| Compound | Symmetry | Case | Theory | Remark | Result |
|---|---|---|---|---|---|
| HBr/SrO-terminated tetragonal SrTiO₃(001) (clean) | - | molecularly adsorbed at 0.83 per nm² | RPBE-D3//r2SCAN+rVV10 | not checked against measurements; the real surface's reconstruction is left out; at best metastable, as a reacted form is lower in r2SCAN+rVV10 | binding energy to the surface (negative if bound) -0.38 eV |
| the second transition state in the aqueous cleavage of the Sc-O bond of ScCl2(H2O)-OSc(OH)2(H2O) (a cluster model of Sc2O3) by HCl | - | 3 further explicit waters, etchant at 1 mol/L, its parts already together, a path on which the metal first binds the new group; at this point: Sc-O breaks | B3LYP-D4/C-PCM | - | Sc–O(leaving group) distance 3.059 Å; magnitude of the imaginary wavenumber 88 cm^-1 |
| clean Ta(110) | - | ordered monolayer of the amine C4H11N (R-NH2 → RNH2*, R = butyl), 2-molecule cell, 5.21 molecules/nm² | BEEF-vdW on rev-vdW-DF2 geometries | this kind of calculation missed its lab check; such changes were mostly too negative | work function shift relative to the uncoated surface -2.96 eV |
| a bilayer of GaSe-type Ga2SSe (S-Ga-Ga-Se from the bottom) on SnS2 in AbC CbbC stacking | - | sites lettered from the bottom, anions in capitals, strained to a common lattice | DFT-LDA | not checked against measurements | energy relative to AbC AccA stacking 63.05 meV per unit cell; d_int (distance between the layers' facing atomic planes) 3.658 Å; electrostatic potential difference (vacuum above minus vacuum below) 254.9 mV |
| amorphous HfO2 with 6.7 OH per nm² | - | band of the bend of OH bonded to two Hf (the 4th highest in wavenumber of 6 such; 2 modes per cell), 1.2 nm² cell | r2SCAN+rVV10 | such values missed their lab check in r2SCAN+rVV10; one small patch, and a learned potential made the glass | harmonic vibrational frequency of the band's lowest mode 719 cm^-1; ν̃_harm of the band's highest-wavenumber component 739 cm^-1; harmonic vibrational wavenumber for light polarised along the surface normal 723 cm^-1; ω_harm (E ∥ surface) 737 cm^-1 |
| clean GaN(11-20) | - | neutral B atom on Ga's site, 1.14 nm² cell | r2SCAN+rVV10 | - | mean bond distance from B in the top atomic layer to neighbouring host atoms 1.49 Å; average B–host bond length for B in the second atomic layer 1.65 Å; average bond distance ⟨r⟩ to the surrounding host atoms for B in the third atomic plane 1.66 Å; mean B-host bond length, fourth atomic layer 1.66 Å; average bond length between B and its host neighbors in the fifth atomic layer 1.66 Å |
| clean Rh(111) | - | adsorbed product of the step NMe2* → NMe* + CH3* (earlier: NMe2 is adsorbed alone), adsorbed at a surface density of 1.01 × 10¹⁴ per cm² | r2SCAN on r2SCAN+rVV10 geometries | the product may have lower forms | work function after adsorption 4.32 eV |
| thermal ALD of Ru on Ru(10-11) from Ru(acac)2(CO)2, then N2H4 | - | doses: 10 Pa for 2 s then 100 Pa for 10 s, with 5 s purges, acac: acetylacetonate | a mean-field microkinetic model on r2SCAN+rVV10//rev-vdW-DF2 (worse than guessing on published processes) | this model missed its lab check; the precursor already loosens a ligand as it lands; the model has no sink for the precursor's carbon, so any that stays limits growth; self-limited growth | net areal density of Ru atoms added per cycle at 400 °C 1.9 atoms/nm² |
| hydroxyl-terminated hexagonal La₂O₃(0001) with a surface OH density of 10.0 nm⁻² | - | band of the symmetric La-O stretch of OH bonded to Hf and two La (mixed with the skeletal bend at Hf bonded to three Cl and three O; one mode per cell) at the reacting site after the step O-H* + HfCl4 → O-HfCl3* + HCl, simulation cell of 1.2 nm² | GGA-PBEsol | not checked against measurements; one of several forms of this termination; the product may have lower forms; less sure, as it couples to atoms that were held; rough, from few k-points | I_IR per cell (in-plane, x + y) 71 km/mol |
| gaseous Ni(OH)(iPr-amd) | - | name: (N,N'-diisopropylacetamidinato)(hydroxo)nickel | G0W0@ωB97X-D3(BJ)//ωB97X-D3(BJ) | not checked against measurements | negative of the energy of occupied level 49 relative to vacuum, counted from the highest, degenerate levels grouped 28.8 eV; negative of the energy of occupied level 50 relative to vacuum, counted from the highest, degenerate levels grouped 29.1 eV |
| diamond-cubic germanium | Fd3̄m | substitutional Cr impurity (Cr_Ge), at the measured lattice, charge 0, spin 1, about Td symmetry, nucleus: Cr with 4 Ge at 2.47 to 2.48 Å, part of the defect and with the most spin | DD-PBE0 on HSE06 geometries | transition-metal guests' couplings missed their lab check; may be spin-contaminated; the orbital term is left out, and may be large | ⁵³Cr isotropic hyperfine parameter a 10.8 MHz; chromium-53 anisotropic hyperfine coupling T (A∥ = a_iso + 2T) 0.00 MHz |
| the reaction ZrI4* + AlH3* → AlH3I* + ZrI3* on Al-terminated D023-ZrAl3(110) | - | - | rev-vdW-DF2 | this method missed its lab check | activation energy E_a (reference: reactants adsorbed separately) 0.79 eV |
| amorphous indium gallium oxide with an atomic In:Ga ratio of 1:5 | - | O atom (bonded to 1 In and 2 Ga; 1.59 Å from the defect) at an O vacancy (charge +2; the missing O was bonded to 3 Ga; nearest metals Ga at 1.8 Å, Ga at 2.3 Å, Ga at 2.4 Å, Ga at 2.5 Å and In at 3.5 Å) | r²SCAN | not checked against measurements; a learned potential made the glass; without the cell's charged background, about 0.2 eV higher per unit of positive charge; with the core hole its sign may differ | initial-state chemical shift of the O 1s binding energy from its mean in the defect-free film 0.81 eV; O 1s BE shift (initial state only, same atom, defective minus pristine) 0.90 eV |
| HO₂⁻ cleavage of the Si–N bond in Si(NH₂)(OH)₂–N(SiH₃)₂ (Si3N4 cluster model) in aqueous solution, without O–O bond scission | - | 3 additional explicit water molecules, 1 M etchant, associative mechanism | ωB97M-V/C-PCM//B3LYP-D4 | this method missed its lab check; ωB97M-V's Si-N barriers are far below those from measured etch rates | effective activation Gibbs energy at 25 °C (maximum rise above the lowest preceding minimum, reactants included) 66.8 kJ/mol; log10 of the Eyring rate constant per bond (s⁻¹) at 25 °C and 1 M etchant 1.1 |
| SiH₃Cl* → SiH₃* + Cl* on Si-terminated NbSi₂(101̄2) with 13.7 Si/nm² preadsorbed | - | A = 1.53 nm² | harmonic transition-state theory on r2SCAN+rVV10//rev-vdW-DF2 | the same calculation in rev-vdW-DF2 missed its lab check on clean surfaces' barriers; the layer has a lower arrangement that the search missed | log10(k_f/s⁻¹) at 200 °C 5.0; log10(k_f/s⁻¹) at 300 °C 6.2; log10(k_f/s⁻¹) at 400 °C 7.1; log10 of the reactive sticking probability at 300 °C -5.6 |
| amorphous indium gallium oxide with an atomic In:Ga ratio of 2:1 | - | In atom (neighbours O at 2.01, 2.09, 2.10, 2.17 and 2.63 Å; nearest metal Ga at 3.07 Å), defect-free, melt-quenched sample 8 | r2SCAN ΔSCF | not checked against measurements; a learned potential made the glass | ΔE_B(In 3d) with respect to the pristine-film In average 0.59 eV |
| amorphous In-Ga-Zn oxide (In:Ga:Zn = 1:3:2) | - | O atom (bonded to 2 In and 2 Zn; 2.60 Å from the defect) at interstitial H (charge +1; as a hydroxyl; nearest metals Ga at 2.4 Å, In at 2.5 Å, In at 2.5 Å, Zn at 2.7 Å and Ga at 2.9 Å) | LAK on r2SCAN geometries | such values missed their lab check; a learned potential made the glass | ¹⁷O quadrupole coupling constant (C_Q) 2.02 MHz |
| SiH₃CH₃* → CH₃* + SiH₃* on hex. MoSi₂(101̄1) (Si-term.) | - | - | rev-vdW-DF2 | this method missed its lab check | forward activation barrier from the adsorbed reactant 1.69 eV; E_TS relative to the gas-phase reactant 1.36 eV |
| the reaction HfCpNCl2* → HfNCl2* + (Cp)* on Hf/N-terminated HfN(100) | - | - | r2SCAN+rVV10//rev-vdW-DF2 | this method puts whole depositions too far uphill | ΔE_rxn (species adsorbed separately) -0.15 eV |
| amorphous indium gallium oxide with an atomic In:Ga ratio of 3:1 | - | O atom (bonded to 3 In; 2.80 Å from the defect) at interstitial H (charge -1; as H on metal; nearest metals In at 1.8 Å, In at 1.9 Å, Ga at 2.8 Å, In at 3.1 Å and In at 3.4 Å) | r²SCAN | not checked against measurements; a learned potential made the glass; usually not the lowest form at this charge; without the cell's charged background, about 0.2 eV higher per unit of positive charge; with the core hole its sign may differ | initial-state chemical shift of the O 1s binding energy from its mean in the defect-free film -0.50 eV; O 1s BE shift (initial state only, same atom, defective minus pristine) -0.33 eV |
| 4H-silicon carbide | - | Si-on-C antisite defect paired with O at an interstitial site (Si_C–Oᵢ), C(h) site, total magnetization 1 μ_B (q = -1) and 0 μ_B (q = -2) | HISS | one charge is never the lowest (negative U); such barriers missed their lab check, and real ones can be far lower | classical activation energy for electron capture at charge -1, from the CC diagram 0.01 eV; nonradiative electron capture barrier in the Marcus approximation, charge state -1 before capture 0.01 eV; Marcus-theory energy barrier to hole capture, initial charge -2 0.87 eV |
| Co diffusion along the coincidence interface of Cu(111) with β-Si3N4(0001) | - | matched at 9:1 surface cells, rotated by 0°, Si3N4 strained by -0.3% and -0.3% | r²SCAN | this method missed its lab check; an idealized interface | energy of Co in the substitutional position above its ground-state configuration there 0.00 eV; energy of the Co_Cu–v_Cu pair above the most favourable Co configuration there 0.78 eV; energy of interstitial or interstitialcy Co above the most favourable Co configuration there 0.51 eV |
| the reaction Al(N(CH3)2)Cl* → AlCl* + N(CH3)2* on Al/Ru-terminated RuAl(110) | - | - | harmonic transition-state theory on optB88-vdW//rev-vdW-DF2 | the same calculation in rev-vdW-DF2 missed its lab check on barriers | log10(k_f/s⁻¹) at 200 °C 7.3; log10(k_f/s⁻¹) at 300 °C 8.2; log10(k_f/s⁻¹) at 400 °C 8.8; lg(k_rev/s⁻¹) at 300 °C, site-normalised, unit coverages 10.7 |
| hydroxylated α-quartz SiO₂(0001) (9.7 geminal silanols/nm²) | - | ordered monolayer of the aminosilane C11H19NSi (O-H* + R-SiMe2(NMe2) → O-SiMe2R* + HNMe2, R = benzyl), 2-molecule cell, 1.95 molecules/nm² | rev-vdW-DF2 | this kind of calculation missed its lab check; such changes were mostly too negative | ΔWF upon coating (vacuum-level offset, band bending not included) -0.67 eV |